Computed values

Compound & System & Functional & Remark & Result \\
\hline
outward hopping of O atoms at the RuAl(110) surface with Al/Ru termination & subsurface (up to 2.15 Å deep) → surface, most stable site of each, for the weakest-bound O at 5.3 atoms/nm² (4/cell), others still adsorbed & BEEF-vdW on rescaled rev-vdW-DF2 geometries & not checked against measurements & E_a (overall, without ZPE) 0.03 eV \\
H diffusion into the Ru(10-11) surface & 10 H adatoms per cell (15.1 per nm²), the least tightly bound one going from its lowest-energy adsorbed state to its lowest-energy absorbed state up to 2.15 Å deep, the rest staying on the surface & rev-vdW-DF2 & not checked against measurements; the saddle leads to a state with another adatom moved & E_a (overall, without ZPE) 1.31 eV; ΔZPE‡ 0.06 eV; frequency factor at 300 °C 8.4e+12 s⁻¹ \\
fluorinated monoclinic ZrO2(-111), with 18.0 F per nm² & ligand transfer F* + BBr3 → Br* + BFBr2, which hands Br to a top Zr atom (originally bonded to 5 F and 3 O), 1.33 nm² cell & rev-vdW-DF2//r2SCAN+rVV10 & r2SCAN+rVV10 missed its lab check on barriers; a higher saddle may lie on the way; includes a rearrangement after desorption; the starting site has a lower form; the surface is metastable, as it has a lower form & overall barrier including desorption (largest rise from any state to a later one) 0.51 eV \\
(110) ZnF2 & ligand transfer F* + AlCl(CH3)2 → Cl* + AlF(CH3)2, which hands Cl to a top Zn atom (originally bonded to 5 F; already with 1 Cl in place of as many F), 1.65 nm² supercell & RPBE//r2SCAN+rVV10 & r2SCAN+rVV10 missed its lab check on barriers; a higher saddle may lie on the way; a lower path may exist; other bonds change too; the product has a lower form & overall barrier including desorption (largest rise from any state to a later one) 0.72 eV \\
(101)-oriented α-cristobalite SiO2 with 4.9 single surface silanol groups per square nanometer & etch step (*O)3Si(NH2) + HF(g) + H2O(g) → (*O)2SiF(NH2) + *OH + H2O(g) (HF breaking the Si-O back bond, with H2O as the proton's relay), cell area 1.63 nm² & RPBE//r2SCAN+rVV10 & r2SCAN+rVV10 missed its lab check on barriers; a better way to the gas may need less; a proton is already shared or passed in the adsorbed state; other bonds change too & overall energy barrier (largest increase from any state to a subsequent one, including desorption) 1.86 eV \\
OH-terminated amorphous HfO2 (6.7 OH/nm²) & reaction O-H* + Ta(NMe2)5 → O-Ta(NMe2)4* + HNMe2 (first ligand exchange), 1.19 nm² supercell & r2SCAN+rVV10 & this method missed its lab check on barriers; a barrierless path may exist; one patch of a glass that a learned potential made; the path ends above the lowest product, and the step's own rise may be far lower & overall energy barrier including desorption (largest rise from any state to a later one) 0.32 eV \\
surface-fluorinated β-Ga2O3(010), 11.6 F nm⁻² & ligand transfer F* + TiCl4 → Cl* + TiFCl3, which hands Cl to a top Ga atom (originally bonded to 3 F and 2 O; already with 2 Cl in place of as many F), 1.37 nm² supercell & ωB97M-V//r2SCAN+rVV10 & r2SCAN+rVV10 missed its lab check on barriers; a higher saddle may lie on the way; a more strongly bound state lies off this path; no saddle was found; the ligand ends on another atom; the surface is metastable, as it has a lower form & overall barrier including desorption (largest rise from any state to a later one) 0.74 eV \\
outward diffusion of O at the Pt(111) surface & the most weakly bound atom of an adsorbed layer of 10.6 O atoms/nm² (5 per cell), with the others left on the surface, from its most stable site up to 2.15 Å deep to that on the surface & rev-vdW-DF2 & not checked against measurements; the layer reconstructs the surface, and other reconstructions may be lower & E_a (overall, without ZPE) 0.93 eV; ΔZPE‡ -0.04 eV; frequency factor at 300 °C 9.7e+12 s⁻¹ \\
O in-diffusion at Si/Ti-terminated TiSi(210) & axes b < c < a, the most weakly bound atom of an adsorbed layer of 10.3 O atoms/nm² (10 per cell), with the others left on the surface, from its most stable site on the surface to that up to 2.15 Å deep & r2SCAN+rVV10 on rescaled rev-vdW-DF2 geometries & not checked against measurements & E_a (overall, without ZPE) 0.84 eV \\
five-coordinate site of α-AlF3(01-12) & ligand transfer F* + Sn(acac)2 → acac* + SnF(acac), which hands acac to a top Al atom (originally bonded to 5 F), 1.92 nm² supercell & r2SCAN+rVV10 & this method missed its lab check on barriers; a higher saddle may lie on the way; a lower path may exist; a more strongly bound state lies off this path; the saddle covers only a later part of the step; the saddle may be that of another motion & overall barrier including desorption (largest rise from any state to a later one) 1.13 eV \\
outward N diffusion at Al-terminated θ-CuAl2(001) & weakest-bound of 7 N adatoms per supercell (9.6 atoms/nm²), from its preferred site 2.15 to 5 Å below the surface to its preferred subsurface site in the top 2.15 Å, others still adsorbed & rev-vdW-DF2 & not checked against measurements; the layer reconstructs the surface, and other reconstructions may be lower; a whole plane shifted sideways, so it may depend on the slab's size; metastable, as a structure with another adatom moved lies lower; a lower minimum on the inner side makes the barrier from there higher; the saddle leads to a state with another adatom moved & E_a (overall, without ZPE) 1.20 eV; ΔZPE‡ -0.03 eV; frequency factor at 300 °C 9.4e+12 s⁻¹ \\
hydroxylated wurtzite ZnO(0001), with 5.6 bridging OH per nm² & reaction OH* + AcOH → OAc* + H2O (surface group's replacement), 1.08 nm² cell & HSE06-D3(BJ)//r2SCAN+rVV10 & not checked against measurements; no saddle was found; the polar slab has an unscreened field; the product isn't quite the equation's & overall energy barrier including desorption (largest rise from any state to a later one) 1.16 eV \\
outward hopping of H atoms at the Ti5Si3(0001) surface with Si/Ti termination & 2.1 H atoms/nm², from the most stable subsurface site within 2.15 Å of the surface to the most stable surface site & rev-vdW-DF2 & not checked against measurements & E_a (overall, without ZPE) 0.03 eV; ΔZPE‡ 0 eV; frequency factor at 300 °C 7.8e+12 s⁻¹ \\
Ge(111) with one H on each top Ge atom & etch step (*Ge)SiH2(OH) + H(g) → *Ge• + SiH3(OH)(g) (H• breaking the last Si-Ge back bond, from the Si side), 1.25 nm² supercell & HSE06-D3(BJ)//r2SCAN+rVV10 with a ωB97M-V cluster correction & r2SCAN+rVV10 missed its lab check on barriers; no saddle was found; semilocal DFT tends to lower or remove radicals' barriers & overall barrier including desorption (largest rise from any state to a later one) 0.29 eV \\
Ta(110) with 7.3 F/nm² on the terrace & etch step *TaF3 + *F → TaF4(g) (the Ta is an adatom, and takes F from the terrace), 1.23 nm² supercell & RPBE//r2SCAN+rVV10 & not checked against measurements; the open-shell product is less sure & overall barrier including desorption (largest rise from any state to a later one) 1.40 eV \\
O diffusion into the W(100) surface & 1.2 oxygen atoms nm⁻², surface to subsurface (depth ≤ 2.15 Å), most stable site in each region & RPBE on rescaled rev-vdW-DF2 geometries & the same calculation in rev-vdW-DF2 missed its lab check & E_a (overall, without ZPE) 4.99 eV \\